lead hafnium titanium oxide Pb$_{3}$HfTi$_{2}$O$_{9}$ [P4mm] by MACE-MPA-0 (machine-learned potential) -> volume 14.4 Å³ per atom